DFT results

- Sn2La [Cmmm, orthorhombic]: r2SCAN average phonon frequency of the La atoms 106 cm⁻¹, average phonon frequency of the Sn atoms 90 cm⁻¹
- Al5CuSe8 [P-42m, tetragonal]: r2SCAN average phonon frequency of the Cu atoms 114 cm⁻¹, average phonon frequency of the Al atoms 306 cm⁻¹, average phonon frequency of the Se atoms 150 cm⁻¹
- AgSeF6 [Fm-3m, cubic]: r2SCAN average phonon frequency of the Ag atoms 124 cm⁻¹, average phonon frequency of the Se atoms 279 cm⁻¹, average phonon frequency of the F atoms 211 cm⁻¹
- BiBaNa [P-62m, hexagonal]: r²SCAN+rVV10 average phonon frequency of the Na atoms 141 cm⁻¹, average phonon frequency of the Ba atoms 74 cm⁻¹, average phonon frequency of the Bi atoms 63 cm⁻¹